First-principles data

AuAg3La (space group No. 44) by PET-OMat-S (machine-learned potential) (remark: doubtful: the cell and its end members may not have kept one structure) → mixing energy relative to LaAu4 and LaAg4 in the I4/mmm structure -24.50 meV/atom